First-principles data

a-InGaZnO$_{4}$ (cooling rate 270 K/ps), O atom (bonded to 3 Ga; 2.79 Å from the defect) at an O vacancy holding one H (charge -1; as H on metal; the missing O was bonded to 1 In, 1 Ga and 2 Zn; nearest metals Ga at 1.9 Å, Zn at 2.4 Å, Zn at 2.5 Å, In at 2.9 Å and Ga at 3.4 Å); HSE06 on r2SCAN geometries (remark: such values missed their lab check; a learned potential made the glass; it may ionize in a larger cell; metals trap two of the electrons, and in HSE06 such forms are almost never as stable as charge +1); C_Q(¹⁷O) 5.39 MHz